Computed values

Task: estimate the transition-state theory on optB88-vdW//r²SCAN+rVV10 result for HfCl4 adsorbed on a full inhibitor layer of FC6H4NH2 (bound by FC6H4NH2 + OH* → C6H5NF* + H2O; 3.3 per nm²), less one molecule per cell, on a-HfO2 (6.7 OH/nm²) (1.19 nm² cell, gas at 10 Pa) (remark: not checked against measurements; one patch of a glass that a learned potential made; with estimated vibrations).
Answer: log10 of the equilibrium site occupancy (fraction of sites) by the intact molecule at 250 °C, neglecting reactions 0.0